When Mg2ZnGa5 [Pbam, no. 55] is calculated with r2SCAN, the real relative permittivity (n² − k²) at 633 nm is -47 and the imaginary dielectric function ε2(633 nm) is 20.

When Ti3PtGa2 [P4/mmm, no. 123] is calculated with r2SCAN, the unscreened Drude ħω_p is 3.69 eV, the lowest bare plasma energy over all polarisations is 2.48 eV, the lowest plasmon excitation energy is 14.34 eV, the solar-weighted absorptance of an optically thick sample is 45 %, the daylight transmittance of a 10 nm film is 22 % and the bandwidth of hyperbolic dispersion is 0.00 eV.

We ran r²SCAN+rVV10 shifted to the HSE06 gap on Ag2HgI4 [P-42m] and found that its calculated absorption threshold measured from the band-gap energy is 0.02 eV, its photon energy at which the direct absorption coefficient reaches 10 μm⁻¹ is 2.93 eV, its direct absorption coefficient at 589 nm is 2.1 per μm and its ideal solar conversion efficiency of a 0.5 micron thick PV cell without phonon-assisted absorption is 21.1 %.

We ran r2SCAN on Mg4Au5Zn [P4/mmm] and found that its ε2^inter(0.5 eV) is 46, its ε2^inter(0.75 eV) is 22, its ε2^inter(1 eV) is 19, its ε2^inter(1.25 eV) is 25, its ε2^inter(1.5 eV) is 33 and its ε2^inter(2 eV) is 15.

We ran r2SCAN on ZrW4Mo5 [P4/mmm, no. 123] and found that its wavelength of the dip in R(λ) is 480 nm and its reflectivity at the dip is 52 %.

When Zr3Ni2AuAl3 [P-62m, no. 189] is calculated with r2SCAN, the unscreened Drude ħω_p is 2.68 eV, the lowest bare plasma energy over all polarisations is 2.10 eV, the lowest plasmon excitation energy is 15.67 eV, the solar-weighted absorptance of an optically thick sample is 42 %, the daylight transmittance of a 10 nm film is 18 % and the bandwidth of hyperbolic dispersion is 0.00 eV.

We ran r2SCAN on Pd7Ge2Sb [I4/mmm, no. 139] and found that its free-carrier plasma frequency is 4.94 eV, its square root of the mean-square Fermi velocity is 6.60 ×10⁵ m/s, its resistivity–mean free path product (ρλ) is 14.0 ×10⁻¹⁶ Ω m², its min. plasma freq. is 4.67 eV, its highest plasma frequency ωp in any direction is 5.08 eV and its ρλ along the most favorable axis is 13.2 ×10⁻¹⁶ Ω m².

We ran r2SCAN on Ni5Ir2Ga [Fmmm, no. 69] and found that its Ni-site μ_spin magnitude (incl. SOC) is 0.56 μ_B, its Ir-site μ_spin magnitude (incl. SOC) is 0.44 μ_B and its total spin magnetization with SOC is 3.47 μB per formula unit.

We ran r2SCAN on CrMn2Ni [P4/mmm, no. 123] and found that its total magnetic moment per atom is 1.4 μB/atom.

We ran r2SCAN on RbGaH2AsO4F3 [C2/c, no. 15] and found that its hole band mass in a direction inclined at 6° to [100] is 11 mₑ, its mh* along b is 15 mₑ and its hole mass 6° off the ab-plane normal is 18 mₑ.

We ran r²SCAN+rVV10 on Rb2PbCdBr6 [Fm-3m, no. 225] and found that its E_above_hull is 65 meV/atom, its crystal binding energy relative to isolated atoms is 2.89 eV/atom, its ρ is 4.44 g cm⁻³ and its SOC-corrected formation energy is -1.366 eV/atom.

We ran r2SCAN on Rh6IrCu [C2/m, no. 12] and found that its formation energy from the elements is 0.0 eV/atom.